Calculated properties

crystal	space group	theory	result
Zr<sub>2</sub>O	#58	DFT-r2SCAN	atomic volume 16 Å^3/atom
Y<sub>6</sub>S<sub>11</sub>	#13	r2SCAN+rVV10	atomic volume 21 Å^3/atom
Ti<sub>3</sub>W<sub>5</sub>Ru<sub>2</sub>	#123	the RPA on formation and cohesion (on r2SCAN's orbitals)	RPA cohesive energy 7.22 eV/atom
CaBeMn<sub>3</sub>O<sub>8</sub>	#166	DFT-HSE06	atomic volume 10 Å^3/atom